DFT results

* trigonal VWS₂Te₂ (P3m1): r2SCAN+rVV10 mean atomic volume 21.7 Å3/atom